DFT results

Crystal  Case  Functional  Remark  Dissociation energy at 0 K [eV]
the gas-phase dissociation ZrCp(NMe2)2 → Zr(NMe2)2 + Cp  -  PBE0-D3(BJ)//ωB97X-D3(BJ)  not checked against measurements; a ground state's spin is unsure  4.39
gas-phase dissociation BCl(NEt2) → BCl + NEt2  -  B2GP-PLYP-D3(BJ)//ωB97X-D3(BJ)  not checked against measurements  3.76
reaction FeOBr2(g) → FeOBr(g) + Br(g)  -  r2SCAN-D4//ωB97X-D3(BJ)  not checked against measurements; the double hybrid and the other functionals disagree  2.39
GeCl2(NH2)2(g) dissociating to GeCl2(NH2)(g) and NH2(g)  -  CCSD(T)//ωB97X-D3(BJ)  not checked against measurements  3.72
gas-phase dissociation Te(OH)(OEt) → Te(OEt) + OH  -  B2GP-PLYP-D3(BJ)//ωB97X-D3(BJ)  not checked against measurements  2.82
the gas-phase dissociation CF3CH2CF3 → CF3CH2 + CF3  parent molecule: 1,1,1,3,3,3-hexafluoropropane  CCSD(T)//ωB97X-D3(BJ)  not checked against measurements  4.22
reaction SnOF2(g) → SnOF(g) + F(g)  -  B2GP-PLYP-D3(BJ)//ωB97X-D3(BJ)  not checked against measurements  3.73
reaction CHFI2(g) → CFI2(g) + H(g)  -  PBE0-D3(BJ)//ωB97X-D3(BJ)  not checked against measurements  3.83
the gas-phase dissociation MeN=CH2 → CH2NCH2 + H  parent molecule: N-methylmethanimine  B2GP-PLYP-D3(BJ)//ωB97X-D3(BJ)  not checked against measurements  3.70
gas-phase dissociation Si(NH2)(OMe) → Si(NH2) + OCH3  -  ωB97M-V//ωB97X-D3(BJ)  not checked against measurements  4.63
reaction RuCl3(OH)(g) → RuCl2(OH)(g) + Cl(g)  -  r2SCAN-D4//ωB97X-D3(BJ)  not checked against measurements; a ground state's spin is unsure  2.67
the gas-phase dissociation SiMeF → SiF + CH3  -  CCSD(T)//ωB97X-D3(BJ)  not checked against measurements  3.20